{"formula": "TaNb2Ru9", "sg": "P4/mmm, No. 123", "case": "-1.6% uniaxial strain along [110]", "xc": "optB88-vdW", "DOS within ~0.4 eV of EF [states/eV per atom]": 1.099}
{"formula": "AuCoSe2", "sg": "Amm2", "xc": "PBEsol", "remark": "doubtful", "DOS within ~0.4 eV of EF [states/eV per atom]": 0.815, "maximum spin magnetic moment on a single atom [μB]": 1.673}
{"formula": "Co2SiO4", "sg": "Fd-3m", "case": "+2.4% biaxial strain in the (110) plane", "xc": "AM05", "DOS within ~0.4 eV of EF [states/eV per atom]": 0.589, "spin polarisation of the electronic states near the Fermi level [%]": -97.34, "maximum spin magnetic moment on a single atom [μB]": 2.591, "observed": "unstrained Co2SiO4 (Pnma): ordered moment 3.87 μB (single crystal, for Co, 2.5 K, Co1 (4a) site, neutron diffraction)"}
{"formula": "W3VS8", "sg": "Imm2, No. 44", "case": "-0.5% uniaxial strain along [100]", "xc": "GFN1-xTB (tight binding)", "DOS within ~0.4 eV of EF [states/eV per atom]": 0.377, "E_strained − E_unstrained [meV/atom]": 0.171, "σ (uniaxial, tension positive) [GPa]": -0.853}
{"formula": "SbNb2BiO10", "sg": "Pm", "xc": "revTPSS", "remark": "doubtful", "DOS within ~0.4 eV of EF [states/eV per atom]": 0.176}
{"formula": "AuCo2Sn", "sg": "P-6m2", "case": "spins ferromagnetic", "xc": "PBE", "DOS within ~0.4 eV of EF [states/eV per atom]": 1.072, "spin polarisation of the electronic states near the Fermi level [%]": -56.00, "maximum spin magnetic moment on a single atom [μB]": 1.228}
{"formula": "Al2B4N3As3", "sg": "P3m1, No. 156", "case": "on the lattice of Al2B4N3P3", "xc": "rev-vdW-DF2", "remark": "doubtful", "DOS within ~0.4 eV of EF [states/eV per atom]": 0.300}
{"formula": "Nb2W2As3P5", "sg": "Cm, No. 8", "case": "+2% uniaxial strain along [010]", "xc": "TPSS", "remark": "doubtful: the average over energy may be far from the value at the Fermi level itself, and can even change the other way", "DOS within ~0.4 eV of EF [states/eV per atom]": 0.318}